Simulation summary

PBEsol run on HfO2: the (−111) surface of monoclinic HfO2 with 2 Cl, 2 F and 2 H added, structure 52a671 finished: E_rel (start = 0) = 0.24 eV
r2SCAN run on Si: silicon with 1 B added and 4 Si removed, in charge state −2, structure 2a864a finished: E_rel (start = 0) = -0.77 eV
r2SCAN run on SiC: 4H-SiC with 3 C removed, structure a7c128 finished: E_rel (start = 0) = -0.55 eV
r2SCAN run on SiO2: α-quartz with 1 F, 2 Ge and 2 O added, and 2 Si removed, in charge state −1, structure 9e20cc finished: E_rel (start = 0) = -1.95 eV
PBEsol run on GaN: GaN with 1 F, 1 O and 2 H added, and 1 Ga and 1 N removed, in charge state −1, structure 92f3f2 finished: E_rel (start = 0) = -0.48 eV